Computed values

the transition state of the gas-phase protolysis SnCl4 + CH3CH2OH → Sn(CH3CH2O)Cl3 + HCl, singlet path by ωB97X-D3(BJ) → d(H–Cl) of the forming bond 1.44 Å, MBO(H···Cl) for the bond being formed 0.67
GeCl$_{4}$ + PH$_{3}$ → GeCl$_{3}$PH$_{2}$ + HCl TS (protolysis, gas phase), singlet path by ωB97X-D3(BJ) → d(H–Cl) of the forming bond 1.82 Å, MBO(H···Cl) for the bond being formed 0.26
transition state for WCl$_{5}$ + Si(NH$_{2}$)(OSiH$_{3}$)$_{3}$ → W(NHSi(OSiH$_{3}$)$_{3}$)Cl$_{4}$ + HCl in the gas phase, doublet path; second reactant: a molecular model of an amino group on oxide; surface modeled: silicon oxynitride by ωB97X-D3(BJ) → d(H–Cl) of the forming bond 1.39 Å, MBO(H···Cl) for the bond being formed 0.71
gas-phase complex formed between RhCl3 and HN(CH3)2 before protolysis releases HCl and leaves Rh(N(CH3)2)Cl2, multiplicity = 1 by ωB97X-D3(BJ) → separation of the hydrogen and chlorine atoms between which the reaction forms a bond 2.52 Å, Mayer bond order for the hydrogen–chlorine bond established in the course of the reaction 0.04
SnClI$_{3}$ + HI → SnI$_{4}$ + HCl TS (protolysis, gas phase), singlet path by ωB97X-D3(BJ) → d(H–Cl) of the forming bond 1.53 Å, MBO(H···Cl) for the bond being formed 0.47
the transition state of the gas-phase protolysis SiCl4 + CH3C(O)OH → SiCl3OC(CH3)(O) + HCl, singlet path by ωB97X-D3(BJ) → d(H–Cl) of the forming bond 1.61 Å, MBO(H···Cl) for the bond being formed 0.47
the transition state of the gas-phase protolysis GeCl4 + H2O2 → GeCl3OOH + HCl, singlet path by ωB97X-D3(BJ) → d(H–Cl) of the forming bond 1.58 Å, MBO(H···Cl) for the bond being formed 0.48
the reactant complex of the gas-phase protolysis Ti(CH3O)2Cl2 + CH3OH → Ti(CH3O)3Cl + HCl, singlet by ωB97X-D3(BJ) → separation of the hydrogen and chlorine atoms between which the reaction forms a bond 2.54 Å, Mayer bond order for the hydrogen–chlorine bond established in the course of the reaction 0.03
the transition state of the gas-phase protolysis BCl3 + CH3CH2OH → BCl2OCH2CH3 + HCl, singlet path by ωB97X-D3(BJ) → d(H–Cl) of the forming bond 1.56 Å, MBO(H···Cl) for the bond being formed 0.52
product-complex minimum on the gas-phase potential energy surface for the protolysis AlCl2F + HF → AlClF2 + HCl, multiplicity = 1 by ωB97X-D3(BJ) → separation of the hydrogen and chlorine atoms between which the reaction forms a bond 1.29 Å, Mayer bond order for the hydrogen–chlorine bond established in the course of the reaction 0.93